Compound  Symmetry  Functional  Result
AlCrGe  Fdd2  r2SCAN  Cr 3d PDOS at EF (states/eV/Cr atom) 0.79; Al 3p PDOS at EF (states/eV/Al atom) 0.14; Ge 4s PDOS at EF (states/eV/Ge atom) 0.039; Ge 4p PDOS at EF (states/eV/Ge atom) 0.11
CaCuGa  Pnma  r2SCAN  Ca 3d PDOS at EF (states/eV/Ca atom) 0.34; Cu 3d PDOS at EF (states/eV/Cu atom) 0.092; Ga 4s PDOS at EF (states/eV/Ga atom) 0.042; Ga 4p PDOS at EF (states/eV/Ga atom) 0.62
LaNi₂Sn  Pnma  r2SCAN  La 5d PDOS at EF (states/eV/La atom) 0.44; La 4f PDOS at EF (states/eV/La atom) 0.039; Ni 3d PDOS at EF (states/eV/Ni atom) 0.31; Sn 5s PDOS at EF (states/eV/Sn atom) 0.011; Sn 5p PDOS at EF (states/eV/Sn atom) 0.23
Au₂InSr  R3̄m  r2SCAN  Sr 4d PDOS at EF (states/eV/Sr atom) 0.34; Au 5d PDOS at EF (states/eV/Au atom) 0.073; In 5s PDOS at EF (states/eV/In atom) 0.068; In 5p PDOS at EF (states/eV/In atom) 0.78
Ag₂STe₂  C2/m  r2SCAN+rVV10  Ag 4d PDOS at EF (states/eV/Ag atom) 0.12; Te 5s PDOS at EF (states/eV/Te atom) 0.013; Te 5p PDOS at EF (states/eV/Te atom) 0.58; S 3p PDOS at EF (states/eV/S atom) 0.37
beta1-AlCu₃  Fm3̄m  r2SCAN  Cu 3d PDOS at EF (states/eV/Cu atom) 0.090; Al 3p PDOS at EF (states/eV/Al atom) 0.40
ScNi4Bi  F-43m  r2SCAN  Sc 3d PDOS at EF (states/eV/Sc atom) 0.53; Ni 3d PDOS at EF (states/eV/Ni atom) 1.04; Bi 6s PDOS at EF (states/eV/Bi atom) 0.010; Bi 6p PDOS at EF (states/eV/Bi atom) 0.83
Cu₂LaZn₂  I4/mmm  r2SCAN  La 5d PDOS at EF (states/eV/La atom) 1.26; La 4f PDOS at EF (states/eV/La atom) 0.15; Cu 3d PDOS at EF (states/eV/Cu atom) 0.092; Zn 3d PDOS at EF (states/eV/Zn atom) 0.009
AuInPd₆  P6̄m2  r2SCAN  Pd 4d PDOS at EF (states/eV/Pd atom) 1.23; Au 5d PDOS at EF (states/eV/Au atom) 0.21; In 5s PDOS at EF (states/eV/In atom) 0.11; In 5p PDOS at EF (states/eV/In atom) 0.35
Bi₂LaPd₂  P2₁/m  r2SCAN+rVV10  La 5d PDOS at EF (states/eV/La atom) 0.56; La 4f PDOS at EF (states/eV/La atom) 0.13; Pd 4d PDOS at EF (states/eV/Pd atom) 0.27; Bi 6s PDOS at EF (states/eV/Bi atom) 0.036; Bi 6p PDOS at EF (states/eV/Bi atom) 0.42
AlGaLaSc  F4̄3m  r2SCAN  La 5d PDOS at EF (states/eV/La atom) 0.35; La 4f PDOS at EF (states/eV/La atom) 0.10; Sc 3d PDOS at EF (states/eV/Sc atom) 0.56; Ga 4s PDOS at EF (states/eV/Ga atom) 0.062; Ga 4p PDOS at EF (states/eV/Ga atom) 0.18; Al 3p PDOS at EF (states/eV/Al atom) 0.24
AcCu₂Ge₂Y  P3̄m1  r2SCAN  Y 4d PDOS at EF (states/eV/Y atom) 0.26; Ac 6d PDOS at EF (states/eV/Ac atom) 0.65; Ac 5f PDOS at EF (states/eV/Ac atom) 0.030; Cu 3d PDOS at EF (states/eV/Cu atom) 0.068; Ge 4s PDOS at EF (states/eV/Ge atom) 0.003; Ge 4p PDOS at EF (states/eV/Ge atom) 0.13
CuInTm  P6̄2m  r2SCAN  Tm 5d PDOS at EF (states/eV/Tm atom) 0.51; Cu 3d PDOS at EF (states/eV/Cu atom) 0.059; In 5s PDOS at EF (states/eV/In atom) 0.020; In 5p PDOS at EF (states/eV/In atom) 0.26
SSc₄  R3̄m  r2SCAN  Sc 3d PDOS at EF (states/eV/Sc atom) 0.79; S 3p PDOS at EF (states/eV/S atom) 0.030
Ca₂Ga₆Rh  C2/m  r2SCAN  Ca 3d PDOS at EF (states/eV/Ca atom) 0.20; Rh 4d PDOS at EF (states/eV/Rh atom) 0.26; Ga 4s PDOS at EF (states/eV/Ga atom) 0.026; Ga 4p PDOS at EF (states/eV/Ga atom) 0.21
PrNiB4  I4/mmm  r2SCAN  Pr 5d PDOS at EF (states/eV/Pr atom) 0.45; Ni 3d PDOS at EF (states/eV/Ni atom) 0.71; B 2p PDOS at EF (states/eV/B atom) 0.15
AgSiY  Pnma  r2SCAN  Y 4d PDOS at EF (states/eV/Y atom) 0.24; Ag 4d PDOS at EF (states/eV/Ag atom) 0.021; Si 3p PDOS at EF (states/eV/Si atom) 0.052
Ba₃Bi₄In₄  Immm  r2SCAN+rVV10  Ba 5d PDOS at EF (states/eV/Ba atom) 0.14; In 5s PDOS at EF (states/eV/In atom) 0.12; In 5p PDOS at EF (states/eV/In atom) 0.23; Bi 6s PDOS at EF (states/eV/Bi atom) 0.033; Bi 6p PDOS at EF (states/eV/Bi atom) 0.16
AlNi₂Y  R3̄m  r2SCAN  Y 4d PDOS at EF (states/eV/Y atom) 0.62; Ni 3d PDOS at EF (states/eV/Ni atom) 0.43; Al 3p PDOS at EF (states/eV/Al atom) 0.54
IrLa₆Pt₂Ru  R3  r2SCAN  La 5d PDOS at EF (states/eV/La atom) 0.67; La 4f PDOS at EF (states/eV/La atom) 0.073; Ru 4d PDOS at EF (states/eV/Ru atom) 0.22; Ir 5d PDOS at EF (states/eV/Ir atom) 0.15; Pt 5d PDOS at EF (states/eV/Pt atom) 0.088
In₂PdSr₈  C2/m  r2SCAN  Sr 4d PDOS at EF (states/eV/Sr atom) 0.60; Pd 4d PDOS at EF (states/eV/Pd atom) 0.084; In 5s PDOS at EF (states/eV/In atom) 0.017; In 5p PDOS at EF (states/eV/In atom) 0.62
BCo₃Zr  Pm3̄m  r2SCAN  Zr 4d PDOS at EF (states/eV/Zr atom) 0.050; Co 3d PDOS at EF (states/eV/Co atom) 0.40; B 2p PDOS at EF (states/eV/B atom) 0.049
IrLa₄Se₃  Cmmm  r2SCAN+rVV10  La 5d PDOS at EF (states/eV/La atom) 1.10; La 4f PDOS at EF (states/eV/La atom) 0.12; Ir 5d PDOS at EF (states/eV/Ir atom) 0.31; Se 4p PDOS at EF (states/eV/Se atom) 0.086
Y3RuZn  Fmmm  r2SCAN  Y 4d PDOS at EF (states/eV/Y atom) 0.85; Ru 4d PDOS at EF (states/eV/Ru atom) 0.42; Zn 3d PDOS at EF (states/eV/Zn atom) 0.012